Calculated properties

| Compound | Symmetry | Theory | Result |
|---|---|---|---|
| Ni2Co3S8 | P63mc | HSE06 | maximum absolute site-projected moment within Ni spheres 1.16 Bohr magnetons; maximum absolute site-projected moment within S spheres 0.19 Bohr magnetons |
| tetragonal Pd-In-Ga compound PdIn₄Ga | I4₁/amd | r2SCAN | E_f -0.26 eV atom⁻¹ |